Computed values

Q: What does PBEsol (partly with r2SCAN force constants) + T-matrix and Boltzmann transport give for an iron interstitial defect (Fe_{i}) in AlN (charge state +3, 1 unpaired electron, free-carrier scattering neglected, directionally averaged) (remark: the same calculation in r2SCAN missed its lab check on dopants that give free carriers; the defect's scattering is probably a little low; leaves out scattering by the defect's spin or reorientation)?
A: The critical defect density nc for a 10% loss of lattice thermal conductivity (LTC) at 300 K is 5.6e+18 per cm³ and the critical defect density nc for a 50% loss of lattice thermal conductivity (LTC) at 300 K is 7.1e+19 per cm³.

Q: What does PBEsol (partly with r2SCAN force constants) + T-matrix and Boltzmann transport give for a lithium interstitial defect (Li_{i}) in diamond (C) (uncharged, spin magnetic moment 1 μB) (remark: the same calculation in r2SCAN missed its lab check; leaves out scattering by the defect's spin or reorientation; from a small supercell, whose images affect the defect strongly)?
A: The critical defect density nc for a 10% loss of lattice thermal conductivity (LTC) at 300 K is 3.9e+18 per cm³ and the critical defect density nc for a 50% loss of lattice thermal conductivity (LTC) at 300 K is 5.8e+19 per cm³.

Q: What does r2SCAN + T-matrix and Boltzmann transport give for an iron dopant on an aluminum site (FeAl) in corundum (Al2O3) (defects with charge +1 and 2 unpaired electrons, no phonon scattering by free carriers, mean over crystal directions) (remark: this method missed its lab check on dopants that give free carriers; the defect's scattering is probably a little low; leaves out scattering by the defect's spin or reorientation; the change in the bonds probably reaches beyond the atoms calculated)?
A: The critical defect density nc for a 10% loss of lattice thermal conductivity (LTC) at 300 K is 9.7e+19 per cm³.

Task: estimate the PBEsol (partly with r2SCAN force constants) + T-matrix and Boltzmann transport result for W on Ge's site in rutile GeO2 (space group P42/mnm) (charge +2, no free-carrier scattering, averaged over directions) (remark: the same calculation in r2SCAN missed its lab check on dopants that give free carriers; the defect's scattering is probably a little low; rough, as a distortion around the defect is nearly unstable).
Answer: critical defect density nc for a 10% loss of lattice thermal conductivity (LTC) at 300 K 2.1e+19 per cm³ and critical defect density nc for a 50% loss of lattice thermal conductivity (LTC) at 300 K 2.9e+20 per cm³

Task: estimate the PBEsol (partly with r2SCAN force constants) + T-matrix and Boltzmann transport result for an iron interstitial defect (Fe_{i}) in GaN (defects with charge +1 and 3 unpaired electrons, no phonon scattering by free carriers, mean over crystal directions) (remark: the same calculation in r2SCAN missed its lab check on dopants that give free carriers; the defect's scattering is probably a little low; leaves out scattering by the defect's spin or reorientation).
Answer: critical defect density nc for a 10% loss of lattice thermal conductivity (LTC) at 300 K 3.9e+18 per cm³ and critical defect density nc for a 50% loss of lattice thermal conductivity (LTC) at 300 K 5.4e+19 per cm³

Task: estimate the r2SCAN + T-matrix and Boltzmann transport result for a sodium dopant on a carbon site (NaC) in 4H-SiC (4H, Na on the C(h) site, off-center (interstitial–vacancy-like), q = +2, 1 unpaired electron, no free-carrier scattering, direction-averaged) (remark: this method missed its lab check on dopants that give free carriers; the defect's scattering is probably a little low; leaves out scattering by the defect's spin or reorientation; may not be converged in the phonon mesh).
Answer: critical defect density nc for a 10% loss of lattice thermal conductivity (LTC) at 300 K 2.2e+18 per cm³ and critical defect density nc for a 50% loss of lattice thermal conductivity (LTC) at 300 K 3.8e+19 per cm³

Q: What does PBEsol (partly with r2SCAN force constants) + T-matrix and Boltzmann transport give for a magnesium interstitial defect (Mg_{i}) in alpha-Ga2O3 (space group R-3c, #167) (q = +2, w/o free-carrier scattering, directional avg.) (remark: the same calculation in r2SCAN missed its lab check on dopants that give free carriers; the defect's scattering is probably a little low)?
A: The critical defect density nc for a 10% loss of lattice thermal conductivity (LTC) at 300 K is 4.3e+19 per cm³ and the critical defect density nc for a 50% loss of lattice thermal conductivity (LTC) at 300 K is 7.7e+20 per cm³.

Q: What does PBEsol (partly with r2SCAN force constants) + T-matrix and Boltzmann transport give for a silicon interstitial defect (Si_{i}) in cubic In2O3 (charge state +4, free-carrier scattering neglected) (remark: the same calculation in r2SCAN missed its lab check on dopants that give free carriers; the defect's scattering is probably a little low)?
A: The critical defect density nc for a 10% loss of lattice thermal conductivity (LTC) at 300 K is 1.3e+19 per cm³ and the critical defect density nc for a 50% loss of lattice thermal conductivity (LTC) at 300 K is 2.2e+20 per cm³.

Q: What does r2SCAN + T-matrix and Boltzmann transport give for Zn on Si's site in beta-Si3N4 (space group P63/m) (neutral, 2 unpaired electrons, averaged over directions) (remark: this method missed its lab check; leaves out scattering by the defect's spin or reorientation; may not be converged in the phonon mesh; this method makes the pure crystal's conductivity far too high; a defect's relative effect may be much too large; the force constants are rough; sensitive to a small gap between the defect's levels)?
A: The critical defect density nc for a 10% loss of lattice thermal conductivity (LTC) at 300 K is 2.4e+18 per cm³ and the critical defect density nc for a 50% loss of lattice thermal conductivity (LTC) at 300 K is 3.5e+19 per cm³.

Task: estimate the PBEsol (partly with r2SCAN force constants) + T-matrix and Boltzmann transport result for substitutional sulfur (SSi) in Si (charge-neutral) (remark: the same calculation in r2SCAN missed its lab check; rough, as its electronic state depends on the k-points; the force constants are rough; sensitive to a small gap between the defect's levels).
Answer: critical defect density nc for a 10% loss of lattice thermal conductivity (LTC) at 300 K 3.6e+18 per cm³ and critical defect density nc for a 50% loss of lattice thermal conductivity (LTC) at 300 K 6.3e+19 per cm³

Task: estimate the PBEsol (partly with r2SCAN force constants) + T-matrix and Boltzmann transport result for a nitrogen interstitial defect (N_{i}) in bromellite (BeO) (q = -1, w/o free-carrier scattering, directional avg.) (remark: the same calculation in r2SCAN missed its lab check on dopants that give free carriers; the defect's scattering is probably a little low).
Answer: critical defect density nc for a 10% loss of lattice thermal conductivity (LTC) at 300 K 6.4e+18 per cm³ and critical defect density nc for a 50% loss of lattice thermal conductivity (LTC) at 300 K 7.5e+19 per cm³

Task: estimate the r2SCAN + T-matrix and Boltzmann transport result for a zirconium dopant on a boron site (ZrB) in BN (space group F-43m, #216) (uncharged, spin magnetic moment 1 μB) (remark: this method missed its lab check; leaves out scattering by the defect's spin or reorientation; the force constants are rough).
Answer: critical defect density nc for a 10% loss of lattice thermal conductivity (LTC) at 300 K 2.1e+18 per cm³ and critical defect density nc for a 50% loss of lattice thermal conductivity (LTC) at 300 K 3.5e+19 per cm³